1. Tb₇PtI₁₂ (space group R3̄, no. 148): r2SCAN+rVV10 conduction-band density-of-states effective mass 0.82 m_e, NC (300 K) 1.9e+19 cm^-3, separation between the lowest conduction band and the next one of the same spin 0.10 eV, hole effective mass mp* 5.5 m_e, valence-band density-of-states effective mass 4.5 m_e, effective density of states at the valence band edge at 300 K 2.4e+20 cm^-3
2. C₁₄H₁₆B₂F₄N₄ (space group P2₁/c, no. 14): r2SCAN+rVV10 calculated lowest direct bandgap 1.93 eV
3. Mg2Zr2Ag (space group I4/mmm): r2SCAN meta-GGA ε′(633 nm) -10, ε″(633 nm) 23
4. Mg6NiRh5 (space group Immm): r2SCAN meta-GGA interband contribution to ε2 at 3 eV 8.1, interband contribution to ε2 at 5 eV 6.2
5. Na3Li2NpO6 (space group C2/m): r2SCAN meta-GGA E_hull 8 meV/atom, cohesion energy 4.65 eV/atom, density ρ 5.07 g/cm3, formation energy with SOC -2.374 eV/atom
6. V₄Ni₂Rh₃ (space group C2/m, no. 12): r2SCAN meta-GGA EFG Vzz (Ni) 1.85 ×10²¹ V/m², electric field gradient asymmetry η at the nickel nucleus 0.17, Ni NQCC (absolute value) 7.25 MHz, frequency of the uppermost Ni NQR line 3.64 MHz
7. K₉Sm₃Si₁₂O₃₂F₂ (space group P1̄, no. 2): r2SCAN meta-GGA ratio of bulk modulus to shear modulus 1.75, P-wave velocity VP 5.59 km s⁻¹, transverse speed of sound 3.19 km s⁻¹, Debye velocity 3.54 km s⁻¹, characteristic Debye temperature Θ 424 K, κ_min 1.1 W/m-K
8. ZrTiRu (space group P4/nmm, no. 129): r2SCAN meta-GGA Ti–Ru nearest-neighbor distance 2.65 Å, Zr–Ru nearest-neighbor distance 2.83 Å
9. RbH₂PO₃Se (space group Cm, no. 8): r2SCAN meta-GGA conduction-band density-of-states effective mass 0.44 m_e, NC (300 K) 7.3e+18 cm^-3, gap to the next-higher conduction band 1.43 eV, hole effective mass mp* 4.6 m_e, valence-band density-of-states effective mass 7.9 m_e, effective density of states at the valence band edge at 300 K 5.5e+20 cm^-3
10. Ba₂Pd₃ZnGa₄ (space group P4̄m2, no. 115): r2SCAN meta-GGA density of states at the Fermi level 0.53 per eV per atom
11. Fe₃Ru (space group Pmmn, no. 59): r2SCAN meta-GGA smallest iron–iron separation d_min 2.42 Å, Fe–Ru nearest-neighbor distance 2.51 Å
12. Ba₃Al (space group Cmcm, no. 63): r2SCAN meta-GGA bulk elastic modulus 11 GPa
13. NaGdCoWO6 (space group P21): r2SCAN+U shifted to the HSE06 gap energy at which direct absorption first reaches 1 per micrometre 3.88 eV, calculated absorption onset energy minus bandgap 0.19 eV, energy at which direct absorption first reaches 10 per micrometre 4.27 eV, α at 589 nm (direct transitions only) 0.00 per μm, theoretical maximum power conversion efficiency of a 0.5 μm thick solar cell from direct absorption 0.2 %
14. KLiNpBr₆ (space group P3̄1c, no. 163): r2SCAN+U avg. Bader charge (K) 0.87 e, avg. Bader charge (Li) 0.92 e, avg. Bader charge (Np) 2.19 e, avg. Bader charge (Br) -0.66 e
15. ErBiCl₆ (space group C2, no. 5): r2SCAN+rVV10 effective mass of electrons in the layer plane 4.1 m_e, conduction-band density-of-states effective mass 6.4 m_e, NC (300 K) 4e+20 cm^-3, gap to the next-higher conduction band 0.21 eV, hole effective mass mp* 3.3 m_e, effective hole mass in the layer plane 3.5 m_e
16. ScSe₂ (space group P1̄, no. 2): r2SCAN+rVV10 avg. Bader charge (Sc) 1.79 e, avg. Bader charge (Se) -0.89 e
17. Ca₂Rh₄PdSb₃ (space group P4̄m2, no. 115): r2SCAN meta-GGA E_form -0.7 eV/atom
18. KMo(SO4)2 (space group P-3): r2SCAN+U effective density of states at the valence band edge at 300 K 1.9e+21 cm^-3, valence-band separation Ev1 − Ev2 within the VBM spin channel 0.33 eV, magnitude of the VBM offset between spin channels 1.36 eV
19. La6Au2Zn (space group Immm): r2SCAN meta-GGA avg. Bader charge (La) 0.83 e, avg. Bader charge (Au) -1.70 e, avg. Bader charge (Zn) -1.57 e
20. CsCuMnBr6 (space group P1): r2SCAN+U+rVV10 Cu–Br nearest-neighbor distance 2.41 Å, Mn–Br nearest-neighbor distance 2.43 Å, Cs–Br nearest-neighbor distance 3.57 Å
21. Ba₂AmS₆ (space group P4₂/nmc, no. 137): r2SCAN+rVV10 cell volume per atom 26 Å^3/atom
22. La₅RuTe₄ (space group I4/m, no. 87): r2SCAN+rVV10 E_form -1.5 eV/atom
23. La₂HfO₅ (space group Cmcm, no. 63): r2SCAN meta-GGA calculated energy band gap 4.0 eV
24. CsRb2AgS2 (space group Pnnm): r2SCAN+rVV10 electron occupation of the 5p subshell per cesium atom 6.0, centre of gravity of the occupied Cs 5p states with respect to the top of the valence band -8.48 eV, electron occupation of the 4p subshell per rubidium atom 6.0, centre of gravity of the occupied Rb 4p states with respect to the top of the valence band -10.66 eV, electron occupation of the 4d subshell per silver atom 9.8, centre of gravity of the occupied Ag 4d states with respect to the top of the valence band -3.33 eV
25. Fe₅(TeO₃)₆Cl₂ (space group P1, no. 1): r2SCAN+U+rVV10 electron effective mass 17.00 m_e
26. Sr7SnP6 (space group Ibam): HSE06 hybrid DFT calculated lowest direct bandgap 1.74 eV, calculated band gap including spin-orbit coupling 1.66 eV, calculated spin-orbit-corrected direct band-gap energy 1.73 eV
27. Mg₄Ag₅Al (space group P4/mmm, no. 123): r2SCAN meta-GGA cell volume per atom 18 Å^3/atom
28. LiScHfO₄ (space group Imma, no. 74): r2SCAN meta-GGA conduction-band density-of-states effective mass 1.3 m_e, NC (300 K) 3.6e+19 cm^-3, gap to the next-higher conduction band 0.00 eV, hole effective mass mp* 3.4 m_e, valence-band density-of-states effective mass 11 m_e, effective density of states at the valence band edge at 300 K 8.8e+20 cm^-3
29. Mg14CoNi (space group Amm2): r2SCAN meta-GGA cell volume per atom 20 Å^3/atom
30. ordered Mg₁.₅Zn₁.₅As₂ (space group Cm, no. 8): r2SCAN meta-GGA Zn–As nearest-neighbor distance 2.40 Å, Mg–As nearest-neighbor distance 2.52 Å
31. indium(II) sulfide (space group P6₃/mmc, no. 194): r2SCAN+rVV10 shifted to the HSE06 gap calculated absorption onset energy minus bandgap 0.09 eV, energy at which direct absorption first reaches 10 per micrometre 3.32 eV, α at 589 nm (direct transitions only) 2.1 per μm, theoretical maximum power conversion efficiency of a 0.5 μm thick solar cell from direct absorption 25.1 %
32. Cs₂KMnF₆ (space group I4/mmm, no. 139): r2SCAN+U hole effective mass along c 2.4 m_e